DFT results

crystal  symmetry  theory  average ACBN0 Hubbard U on the p orbitals of the most electronegative anion [eV]
orthorhombic Sr2Ni2O3F2  Fmmm, #69  PBE with ACBN0's U's  9.0
monoclinic CsAlI4  P2_1/c, #14  PBEsol with ACBN0's U's  4.7